* nickel gallium phosphide NiGaP (F-43m): MS2 mean density of states in a window of roughly ±0.2 eV centred on E_F 0.286 states/eV per atom, Fermi velocity averaged over the Fermi surface 5.898 10⁵ m/s
* ordered Zr₃In₀.₅Al₀.₅ (Pm-3): WC mean density of states in a window of roughly ±0.2 eV centred on E_F 1.190 states/eV per atom
* Sb2 Te1 Y3 (P-3m1): DFT-r2SCAN mean density of states in a window of roughly ±0.2 eV centred on E_F 0.294 states/eV per atom, orientationally averaged unscreened plasma frequency 3.649 eV, basal-plane Drude plasma energy ħω_p 3.841 eV, free-carrier plasma energy in the c direction 3.230 eV, directionally averaged resistivity–mean free path product 27.42 10⁻¹⁶ Ω m², product of resistivity and electron mean free path in the ab plane 24.93 10⁻¹⁶ Ω m²
* titanium niobium carbide TiNbC₂ (R-3m): DFT-HSE06 mean density of states in a window of roughly ±0.2 eV centred on E_F 0.263 states/eV per atom, Fermi velocity averaged over the Fermi surface 7.524 10⁵ m/s
* SnV3CGe3 (P3m1), on the lattice of SnSi3CGe3: DFT-r2SCAN mean density of states in a window of roughly ±0.2 eV centred on E_F 0.635 states/eV per atom, degree of spin polarisation around E_F 92.16 %, largest single-site spin moment (m_max) 1.373 Bohr magnetons
* Hf-Pt-Ni compound HfPtNi₂ (P4/mmm): HSE12s mean density of states in a window of roughly ±0.2 eV centred on E_F 0.221 states/eV per atom, Fermi velocity averaged over the Fermi surface 3.412 10⁵ m/s
* Co-Ni compound CoNi₅ (P-6m2): DFT-r2SCAN mean density of states in a window of roughly ±0.2 eV centred on E_F 1.256 states/eV per atom, degree of spin polarisation around E_F -77.94 %, largest single-site spin moment (m_max) 1.962 Bohr magnetons
* Ge1 S1 Se1 (P2/m), constrained to the SiSeS lattice: r²SCAN+SOC mean density of states in a window of roughly ±0.2 eV centred on E_F 0.092 states/eV per atom
* LaBr2 (R3m), -1.2% biaxial strain in the (0001) plane: optB88-vdW (remark: doubtful: the average over energy may be far from the value at the Fermi level itself, and can even change the other way) mean density of states in a window of roughly ±0.2 eV centred on E_F 1.508 states/eV per atom
* barium tantalum oxide BaTaO₃ (Pm-3m), constrained to the BaScO₃ lattice: SCAN mean density of states in a window of roughly ±0.2 eV centred on E_F 0.259 states/eV per atom
* cesium sodium chromium chloride CsNaCrCl₆ (P312): LDA+U mean density of states in a window of roughly ±0.2 eV centred on E_F 1.466 states/eV per atom, degree of spin polarisation around E_F 64.29 %, largest single-site spin moment (m_max) 2.581 Bohr magnetons
* rhenium niobium boride ReNbB₂ (Amm2): DFT-r2SCAN mean density of states in a window of roughly ±0.2 eV centred on E_F 0.407 states/eV per atom, Fermi velocity averaged over the Fermi surface 6.098 10⁵ m/s